Computed values

MoTiS₂Se₂ (P3m1), As_{S} defect (next to 3 Mo), 1-in-8 replacement / rVV10 / density of states within about 0.4 eV of the Fermi level 0.428 states/eV per atom
Pb₃Si₂C (I4̄m2), Vac_{Pb} (q = 0) defect (next to 4 Si), 30-site supercell / DFT-PBE / density of states within about 0.4 eV of the Fermi level 0.260 states/eV per atom
Si₂CGe (Cm), Si_{C} (q = 0) defect (site 3 of 3), 36-site supercell / DFT (LDA) / density of states within about 0.4 eV of the Fermi level 0.121 states/eV per atom
Pd₂Si (P31m), Vac_{Si} (q = 0) defect (site 1 of 2), 27-site supercell / DFT-r2SCAN / density of states within about 0.4 eV of the Fermi level 0.312 states/eV per atom
Pt₂Si (P6̄2m) / DFT-PBEsol / density of states within about 0.4 eV of the Fermi level 0.200 states/eV per atom
Si₇C (Cm), Vac_{Si} (q = 0) defect (site 3 of 7), 32-site supercell / GFN1-xTB (tight binding) / density of states within about 0.4 eV of the Fermi level 0.268 states/eV per atom
HfWO4 (Pc) / DFT-r2SCAN / density of states within about 0.4 eV of the Fermi level 0.331 states/eV per atom
CSi₃ (R3m), In_{Si} defect (next to 3 C), 1-in-21 replacement / GFN1-xTB (tight binding) / density of states within about 0.4 eV of the Fermi level 0.132 states/eV per atom